DFT results

hafnium silicon telluride, isolated sheet, +2% in-plane biaxial strain
functional: DFT (PBEsol)
remark: doubtful
mean density of states in a window of roughly ±0.2 eV centred on EF: 0.304 states/eV per atom
E_strained − E_unstrained: 10.59 meV per atom

VN (space group Fm-3m), on the lattice of NbN
functional: MS2
remark: doubtful
mean density of states in a window of roughly ±0.2 eV centred on EF: 1.192 states/eV per atom